MgCdTeSe [R3m] by HSE06+D3 => net magnetization 0.00 μB/atom
TiCoGa5 [P4/mmm], (113)-oriented surface, ISPIN = 1 by DFT (r2SCAN) => work function φ 4.39 eV
Hf3Cu4Si2 [P-62m] by G0W0 from r2SCAN => inelastic lifetime τ of 2 eV electrons in the G0W0 approximation 7.1 fs, inelastic mean free path (IMFP) of 2 eV electrons from G₀W₀ 1.9 nm, inelastic mean free path (IMFP) of 5 eV electrons from G₀W₀ 0.8 nm, τh at 2 eV (G₀W₀) 9.2 fs, G0W0 hole inelastic mean free path at 2 eV 2.4 nm
YCuSb2 [P4/nmm] by DFT (r2SCAN) => net magnetization 0.00 μB/atom